First-principles data

gaseous GaMe(OEt)⁻, singlet, anion of: ethoxo(methyl)gallium | ωB97X-D3(BJ) | zero-point energy 2.808 eV
gaseous AlMe2(OSiMe3)⁺, doublet, cation of: dimethyl(trimethylsiloxo)aluminium | ωB97X-D3(BJ) | zero-point energy 5.061 eV
gaseous NbF3Cl2⁺, doublet, cation of: dichlorotrifluoroniobium | ωB97X-D3(BJ) | zero-point energy 0.268 eV | minimum harmonic frequency ω_min 32 1/cm | highest normal-mode frequency (harmonic) 820 1/cm
gaseous SiEtCl, name: chloro(ethyl)silicon | ωB97X-D3(BJ) | zero-point energy 1.805 eV
gaseous MoOCl(OEt)⁺, doublet, cation of: chloro(ethoxo)oxomolybdenum | ωB97X-D3(BJ) | zero-point energy 2.056 eV
gaseous BiH2, name: bismuth dihydride | ωB97X-D3(BJ) | zero-point energy 0.282 eV
gaseous ZnH(NHtBu)⁻, doublet, anion of: (tert-butylamido)hydridozinc | ωB97X-D3(BJ) (remark: the ion is at best metastable) | zero-point energy 3.860 eV
gaseous ReO2(OH)⁻, doublet, anion of: hydroxodioxorhenium | ωB97X-D3(BJ) | zero-point energy 0.506 eV | minimum harmonic frequency ω_min 173 1/cm | highest normal-mode frequency (harmonic) 3823 1/cm
gaseous CuMe⁻, doublet, anion of: methylcopper | ωB97X-D3(BJ) | zero-point energy 0.909 eV | minimum harmonic frequency ω_min 468 1/cm | highest normal-mode frequency (harmonic) 3059 1/cm
gaseous PH2(iPr)⁺, doublet, cation of: isopropylphosphine | ωB97X-D3(BJ) | zero-point energy 3.042 eV
gaseous GaMe(SH)⁺, singlet, cation of: methyl(sulfanyl)gallium | ωB97X-D3(BJ) | zero-point energy 1.237 eV | minimum harmonic frequency ω_min 54 1/cm | highest normal-mode frequency (harmonic) 3179 1/cm
gaseous C2H5F, name: fluoroethane | ωB97X-D3(BJ) | zero-point energy 1.862 eV | minimum harmonic frequency ω_min 260 1/cm | highest normal-mode frequency (harmonic) 3156 1/cm
gaseous Fe(C4H6)(CO)⁺, quartet, cation of: (butadiene)(carbonyl)iron | ωB97X-D3(BJ) | zero-point energy 2.588 eV
gaseous RuMe3⁻, singlet, anion of: trimethylruthenium | ωB97X-D3(BJ) | zero-point energy 2.811 eV
gaseous Ag(Me-amd), name: (N,N'-dimethylacetamidinato)silver | ωB97X-D3(BJ) | zero-point energy 3.562 eV
gaseous NbMe4⁻, triplet, anion of: tetramethylniobium | ωB97X-D3(BJ) | zero-point energy 3.664 eV
gaseous GeCl3Br⁻, doublet, anion of: bromotrichlorogermane | ωB97X-D3(BJ) | zero-point energy 0.106 eV | minimum harmonic frequency ω_min 57 1/cm | highest normal-mode frequency (harmonic) 368 1/cm
gaseous ZnMe(nBu), name: butyl(methyl)zinc | ωB97X-D3(BJ) | zero-point energy 4.288 eV
gaseous Sn(vinyl)3, name: trivinyltin | ωB97X-D3(BJ) | zero-point energy 3.425 eV
gaseous NFBr2, name: dibromofluoroamine | ωB97X-D3(BJ) | zero-point energy 0.190 eV
gaseous SnH3(vinyl), name: trihydrido(vinyl)tin | ωB97X-D3(BJ) | zero-point energy 1.706 eV
gaseous HfH, name: hafnium monohydride | ωB97X-D3(BJ) | zero-point energy 0.104 eV | harmonic frequency 1672 1/cm
gaseous Mo(NtBu)2Cl2, name: bis(tert-butylimido)dichloromolybdenum | ωB97X-D3(BJ) | zero-point energy 7.031 eV
gaseous Mg(thd), name: (2,2,6,6-tetramethyl-3,5-heptanedionato)magnesium | ωB97X-D3(BJ) | zero-point energy 7.747 eV
gaseous InH(OH)⁻, singlet, anion of: hydrido(hydroxo)indium | ωB97X-D3(BJ) | zero-point energy 0.442 eV
gaseous BI, name: boron monoiodide | ωB97X-D3(BJ) | zero-point energy 0.038 eV | harmonic frequency 606 1/cm
gaseous GeMe(OMe)3⁺, doublet, cation of: trimethoxy(methyl)germane | ωB97X-D3(BJ) | zero-point energy 4.388 eV
gaseous ZnH(OEt)⁻, doublet, anion of: ethoxohydridozinc | ωB97X-D3(BJ) (remark: the ion is at best metastable) | zero-point energy 2.001 eV
gaseous CoF2Cl, name: chlorodifluorocobalt | ωB97X-D3(BJ) | zero-point energy 0.144 eV
gaseous 1,3-C4F6, name: hexafluoro-1,3-butadiene | ωB97X-D3(BJ) | zero-point energy 1.088 eV
gaseous Pd(hfac), name: (hexafluoroacetylacetonato)palladium | ωB97X-D3(BJ) | zero-point energy 1.839 eV
gaseous Hf(NEtMe)4⁺, doublet, cation of: tetrakis(ethylmethylamido)hafnium (TEMAH) | ωB97X-D3(BJ) | zero-point energy 12.070 eV